We ran PBEsol ΔSCF on r2SCAN+rVV10 geometries on a C atom (in C4H8O; bonded to H, O and C, and to O of the surface) of reacted butanal (inserted into a surface Si-O bond) on amorphous SiO2 with 4.1 OH per nm² (coverage 0.69 per nm²) (remark: not checked against measurements; one small patch, and a learned potential made the glass; the surface is metastable, as it has a lower form; other products may be lower) and found that its core-level C 1s binding-energy shift (relative to C bonded to H, O and C in gaseous butanal) is 0.32 eV.